Computed values

Crystal  Space group  System  Functional  Remark  Result
gaseous Mo(NH2)  -  name: amidomolybdenum  r2SCAN-D4//ωB97X-D3(BJ)  not checked against measurements  vertical electron detachment energy of the anion 0.39 eV
iPr-amd adsorbed on Ni-terminated δ-Ni2Si(100) (axes b < a < c)  -  iPr-amd: N,N'-diisopropylacetamidinate  r2SCAN+rVV10//rev-vdW-DF2  the same calculation in rev-vdW-DF2 missed its lab check  formation energy taking CH₄(g), NH₃(g) and H₂(g) as reference states 5.69 eV
H-capped silicon (100)-(2×1) surface, one H on each atom of the dimers  -  MoO2Cl2 adsorbed, supercell area of 1.18 nm²  rev-vdW-DF2//r2SCAN+rVV10  not checked against measurements; a lower, reacted state exists  adsorption energy for molecular (undissociated) adsorption, negative if favorable -0.38 eV
amorphous WO₃ with 4.1 OH/nm² (model of the native oxide on W)  -  RuO4 adsorbed, supercell area 1.46 nm², p_gas = 10 Pa  transition-state theory on HSE06-D3(BJ)//r2SCAN+rVV10  not checked against measurements; one patch of a glass that a learned potential made  log10(θ) at adsorption-desorption equilibrium for the intact molecule, 250 °C, reactions ignored -6.9
bare W(110)  -  full inhibitor layer of (3-aminopropyl)triethoxysilane (bound by APTES → SiC7H18NO2* + C2H5O*), 1.48 nm² cell, 1.3 molecules per nm²  rev-vdW-DF2//r2SCAN+rVV10  r2SCAN+rVV10 missed its lab check on layers' densities and losses  reaction energy per molecule, averaged over the layer -3.15 eV; reaction energy for reinstating the most weakly bound molecule in the layer -2.59 eV
amorphous Ga-Zn oxide (Ga:Zn = 1:1)  -  Zn atom (bonded to 4 O; 2.64 Å from the defect) at interstitial H (charge +1; as a hydroxyl; nearest metals Ga at 2.2 Å, Zn at 2.4 Å, Zn at 2.5 Å, Zn at 2.6 Å and Ga at 2.7 Å)  HSE06 on r2SCAN geometries  such values missed their lab check; a learned potential made the glass  ⁶⁷Zn quadrupole coupling constant (C_Q) -32.9 MHz
clean Pt(111) surface  -  reaction MoO2Cl2 → MoO2Cl* + Cl* at a full inhibitor layer of aniline (bound by aniline → aniline*; 1.8 per nm²), less one molecule per cell,, supercell area 1.67 nm², p_gas = 10 Pa  transition-state theory on optB88-vdW//r2SCAN+rVV10  not checked against measurements; with estimated vibrations  Arrhenius activation energy of the reaction from the adsorbed state at 400 °C 0.28 eV; log10 of the first-order rate constant for reaction of the adsorbed species, in s⁻¹, at 400 °C 11.1; log kb (base 10, backward reaction, s⁻¹) at 400 °C 8.9; log10 of the forward rate per site in s⁻¹ at 400 °C, ignoring the reverse reaction 4.2
ordered Si₀.₅Ge₀.₅  F4̄3m  knocked-on silicon atom, PKA bonded to 4 Ge, 144-atom supercell, T = 0 K, recoil about 3° off [111] and 3° from the direction to a bonded neighbor, impact parameter 0.1 Å with the Ge atom 2.4 Å ahead, single trajectory at a PKA energy of 15.7 eV  r2SCAN molecular dynamics  -  excess potential energy over the defect-free crystal at t = 412.87 fs 9.70 eV; excess potential energy over the defect-free crystal at t = 621.26 fs 9.80 eV; excess potential energy over the defect-free crystal at t = 929.3 fs 9.36 eV